compound	symmetry	theory	remark	elastic constant C33 [GPa]	elastic constant C44 [GPa]	Poisson's ratio (Hill average)	longitudinal speed of sound in a polycrystal [km/s]	transverse speed of sound in a polycrystal [km/s]	elastic Debye temperature [K]
CsNa₂PSe₄	No. 121	DFT (PBEsol)	-	24.98	4.95	0.337	2.892	1.435	153.7
Nb3Ru4Zn	R-3m	r2SCAN meta-GGA	-	379.0	95.01	0.322	6.042	3.097	417.6
W₃Ir₂Ni	No. 123	HSE06 hybrid DFT	-	526.8	215.1	0.274	5.459	3.046	417.0
La₂Pd₂In	No. 127	DFT (PBEsol)	-	110.0	38.70	0.335	3.771	1.877	217.8
CoNi₂Sn₃	No. 164	HSE06 hybrid DFT	doubtful: it relaxed to a cell whose proportions differ from the given one's by over 8%	97.06	30.50	0.383	3.994	1.739	234.5
Sc2Rh4PbAl	P4/mmm	HSEsol	-	264.5	96.37	0.287	5.548	3.034	404.5
CsBiTe2	R3m	r2SCAN meta-GGA	-	48.48	16.12	0.273	2.747	1.534	146.8
MoRh₆Ga	No. 123	DFT (PBEsol)	-	424.9	194.1	0.280	6.238	3.451	478.5